Calculated properties

reduced-density amorphous InGaZnO₄ (ρ = 5.53 g cm⁻³), Ga atom (bonded to 5 O; 2.97 Å from the defect) at interstitial H (charge -1; as a hydroxyl; nearest metals Zn at 2.3 Å, Zn at 2.4 Å, Ga at 3.0 Å, In at 3.0 Å and Zn at 3.0 Å) by r2SCAN (remark: not checked against measurements; a learned potential made the glass; metals trap two of the electrons, and in HSE06 such forms are almost never as stable as charge +1; includes a lasting rearrangement of the glass; without the cell's charged background, about 0.2 eV higher per unit of positive charge; with the core hole its sign may differ) -> initial-state Ga 1s binding energy relative to the average for gallium in the defect-free film -0.03 eV, initial-state Ga 1s core-level binding energy shift relative to the same atom in the defect-free structure -0.19 eV
amorphous-phase Ga₂O₃, Ga atom (bonded to 6 O; to 5 O without the defect; 3.41 Å from the defect) at an O vacancy holding one H (charge +1; as H on metal; the missing O was bonded to 3 Ga; nearest metals Ga at 1.7 Å, Ga at 1.8 Å, Ga at 2.4 Å, Ga at 3.0 Å and Ga at 3.1 Å) by r2SCAN (remark: not checked against measurements; a learned potential made the glass; includes a lasting rearrangement of the glass; without the cell's charged background, about 0.2 eV higher per unit of positive charge; with the core hole its sign may differ) -> initial-state Ga 1s binding energy relative to the average for gallium in the defect-free film -0.22 eV, initial-state Ga 1s core-level binding energy shift relative to the same atom in the defect-free structure -0.03 eV
amorphous In-Ga-Zn-O (In:Ga:Zn = 1:3:2), Ga atom (bonded to 4 O; 3.50 Å from the defect) at an O vacancy holding one H (charge -1; as H on metal; the missing O was bonded to 2 In and 1 Ga; nearest metals In at 1.4 Å, In at 1.8 Å, Ga at 2.3 Å, Zn at 3.4 Å and Zn at 3.4 Å) by r2SCAN (remark: not checked against measurements; a learned potential made the glass; metals trap two of the electrons, and in HSE06 such forms are almost never as stable as charge +1; without the cell's charged background, about 0.2 eV higher per unit of positive charge; with the core hole its sign may differ) -> initial-state Ga 1s binding energy relative to the average for gallium in the defect-free film 0.09 eV, initial-state Ga 1s core-level binding energy shift relative to the same atom in the defect-free structure 0.15 eV
In-Ga-O in the amorphous phase (In:Ga at. ratio 2:1), Ga atom (bonded to 5 O; 2.49 Å from the defect) at interstitial H (charge +1; as a hydroxyl; nearest metals Ga at 2.5 Å, Ga at 2.6 Å, In at 2.7 Å, In at 2.8 Å and In at 2.9 Å) by r2SCAN (remark: not checked against measurements; a learned potential made the glass; without the cell's charged background, about 0.2 eV higher per unit of positive charge; with the core hole its sign may differ) -> initial-state Ga 1s binding energy relative to the average for gallium in the defect-free film 0.07 eV, initial-state Ga 1s core-level binding energy shift relative to the same atom in the defect-free structure 0.16 eV
amorphous In-Ga-Zn-O (In:Ga:Zn = 3:1:2), Ga atom (bonded to 4 O and 1 H; to 5 O without the defect; 2.16 Å from the defect) at interstitial H (charge -1; as H on metal; nearest metals In at 1.8 Å, Ga at 2.2 Å, Zn at 2.3 Å, In at 3.1 Å and In at 3.3 Å) by r2SCAN (remark: not checked against measurements; a learned potential made the glass; usually not the lowest form at this charge; without the cell's charged background, about 0.2 eV higher per unit of positive charge; with the core hole its sign may differ) -> initial-state Ga 1s binding energy relative to the average for gallium in the defect-free film 0.38 eV, initial-state Ga 1s core-level binding energy shift relative to the same atom in the defect-free structure -0.02 eV